tetragonal ZrOS (P4/nmm), compare: structure
functional: RPBE
DFT-RPBE band gap energy Eg: 0.88 eV

Pd9Pb (Cmmm), compare: mixture
functional: RPBE
DFT-RPBE band gap energy Eg: 0.00 eV

In1 Pt4 Y1 (F4̄3m), compare: mixture
functional: RPBE
DFT-RPBE band gap energy Eg: 0.00 eV

BeCrO3 (Pmn21), compare: mixture
functional: RPBE
DFT-RPBE band gap energy Eg: 0.00 eV

ThGaSi (I41md), compare: mixture
functional: RPBE
DFT-RPBE band gap energy Eg: 0.00 eV

Cr2CoGa (P-3m1), compare: mixture
functional: RPBE
DFT-RPBE band gap energy Eg: 0.00 eV